First-principles data

Formula, Space group, Case, Theory, Remark, Result
3C-SiC, F-43m, "B on Si's site next to B on Si's site, in its lowest form at each charge", DD-r²SCAN, the pair may not be bound; not checked against measurements, "minimum principal component of the elastic dipole tensor, charge state -2, Fermi level at the valence band maximum (positive for expansion) -17.0 eV; intermediate principal value of the force dipole tensor (elastic dipole, positive for dilation of the crystal) in the -2 charge state, EF at the valence band top -17.0 eV; largest principal value of the elastic dipole tensor in charge state -2 with the Fermi level at the VBM (positive for lattice expansion) -16.6 eV"
α-Ti, P63/mmc, Hf on Ti's site, r²SCAN, the same calculation in PBEsol missed its lab check, "lowest eigenvalue of the elastic dipole tensor (positive for lattice expansion) 3.6 eV; P2, elastic dipole tensor eigenvalue with P1 ≤ P2 ≤ P3 (positive for expansion) 3.9 eV; largest principal value of the elastic dipole tensor (positive for lattice expansion) 3.9 eV"
monoclinic Ga2O3, -, "tellurium-for-oxygen substitution (Te_O), lowest-energy configuration for each charge state", DD-r²SCAN, not checked against measurements, "lowest eigenvalue of the elastic dipole tensor in charge state 0 (positive for lattice expansion) 25.3 eV; intermediate eigenvalue of the elastic dipole tensor in charge state 0 (positive for lattice expansion) 26.2 eV; highest principal component of the elastic dipole tensor, P_max (charge state 0, positive for expansion of the host) 36.5 eV"
α-GaN, -, "boron interstitial defect (B_i), lowest-energy structure on the migration pathway", PBEsol, a rival form or path lies close; not checked against measurements, "minimum principal component of the elastic dipole tensor, charge state +1, Fermi level at the valence band maximum (positive for expansion) 10.7 eV; intermediate principal value of the force dipole tensor (elastic dipole, positive for dilation of the crystal) in the +1 charge state, EF at the valence band top 14.9 eV; largest principal value of the elastic dipole tensor in charge state +1 with the Fermi level at the VBM (positive for lattice expansion) 23.7 eV"